DFT results

a-GaZnO (Ga:Zn = 1:5), O atom (bonded to 4 Zn; 2.98 Å from the defect) at an O vacancy holding one H (charge +1; as H on metal; the missing O was bonded to 4 Zn; nearest metals Zn at 1.8 Å, Zn at 1.9 Å, Zn at 2.6 Å, Zn at 2.7 Å and Zn at 3.1 Å) by LAK on r2SCAN geometries (remark: such values missed their lab check; a learned potential made the glass) → ¹⁷O QCC (C_Q) -1.61 MHz